DFT results

tetragonal RbIr₂As₂ in I4/mmm / DFT-HSE06 / V/N: 22.7 Å³ per atom